Computed values

formula; symmetry; theory; remark; formation energy [eV per atom]; measured
beta-BaZrF6; -; SCAN+rVV10; doubtful: it includes the strain energy of another functional's geometry; -4.23; -
Ca8Y; No. 139; LDA; doubtful: it includes the strain energy of another functional's geometry; 0.08; -
BaAs2Te2Se6; No. 2; PET-OMat-S (machine-learned potential); -; -0.38; -
ZrNiGe; No. 62; LDA; doubtful: it includes the strain energy of another functional's geometry; -0.86; -
Ta4W3Mo4; No. 12; LDA; doubtful: it includes the strain energy of another functional's geometry; -0.09; -
Co2PdNi; No. 119; BLYP; doubtful: it includes the strain energy of another functional's geometry; 0.11; -
K2PtTeSe; No. 12; GGA-PBEsol; -; -0.82; -
Cu2SnS3; No. 36; LDA; doubtful: it includes the strain energy of another functional's geometry; -0.43; Cu2SnS3 (phase not stated): formation enthalpy = -242.6 kJ/mol (298 K, EMF)
Cr4InAlC2; No. 187; r²SCAN; doubtful: it includes the strain energy of another functional's geometry; 0.06; -
HfTaSe2Te2; No. 8; r2SCAN+D3(BJ); -; -0.92; -
CoGa2Al6; No. 189; HSE; doubtful: it includes the strain energy of another functional's geometry; -0.12; -
HfGa2; No. 65; MACE-MPA-0 (machine-learned potential); -; -0.47; -
Heusler Rh2CuSn; -; r2SCAN+SOC; doubtful: it includes the strain energy of another functional's geometry; -0.36; -
CaPbSn2Te3S; No. 12; GGA-PBEsol; -; -0.63; -
ScGaAlP3; C222; r²SCAN; -; -0.73; -
ZrVO4; C2/m; HSE; -; -3.08; -
Cs3KHf4Te8; R3m; r²SCAN; -; -1.03; -
Sn2SbAsSTe4; C2/m; rev-vdW-DF2; -; -0.22; -
Nb5Ru3; P4/mmm; PET-OMAD-S (machine-learned potential); -; -0.17; -
HfTi3Cr2Ir2; No. 107; r²SCAN; -; -0.47; -
Ca4SnP; No. 123; LDA; doubtful: it includes the strain energy of another functional's geometry; -0.78; -
In3Ga2AlN3As3; No. 8; SCAN; doubtful: it includes the strain energy of another functional's geometry; -0.21; -
YAuIn; P-62m; PET-OMAD-S (machine-learned potential); -; -0.81; -
Au2Ag7PdSn2; No. 8; GGA-PBEsol; -; -0.08; -
Sc2AsPO6; No. 160; HSE; -; -2.61; -
CaMgTe2O8; No. 164; r²SCAN; -; -1.71; -
CsAgS3; No. 15; PBEsol+D3; doubtful: it includes the strain energy of another functional's geometry; -0.55; -
Ba2PtSi; No. 38; GGA-PBEsol; -; -0.67; -
Ba2VS4; No. 11; vdW-DF2; doubtful: it includes the strain energy of another functional's geometry; -1.88; -
CaAsP2; No. 2; rev-vdW-DF2; doubtful: it includes the strain energy of another functional's geometry; -0.64; -
KCaAs; No. 129; PET-OMAD-S (machine-learned potential); -; -0.85; -
Nb5Co6Pt; No. 71; HSE; doubtful: it includes the strain energy of another functional's geometry; 0.22; -